r²SCAN run on NaCl-type ThN finished: crystal density = 11.83 g/cm³, energy of cohesion = 7.09 eV atom⁻¹, DOS at the Fermi level = 0.51 per eV per atom [observed: density 11.9 g/cm³, cohesive energy 7.39 eV per atom (heats of formation)]